First-principles data

Within PET-OMAD-S (machine-learned potential), trigonal Al3PAs2 (P3m1, No. 156) (-2.4% equibiaxial strain in (0001)) is found to have an energy difference ΔE with respect to the unstrained lattice of 13.03 meV/atom and an average of the two in-plane principal stresses (tension taken as positive) of -4.084 GPa.